DFT results

We ran DD-PBE0 on HSE06 geometries on Ba on Hf's site next to interstitial Cu in monoclinic HfO2 (P21/c) (charge 0, spin 1/2, about C1 symmetry, nucleus: Hf with 7 O at 2.05 to 2.30 Å, 3.8 Å from the atom with the most spin) and found that its spin density integrated over the atom's Voronoi cell is 0.004 electrons.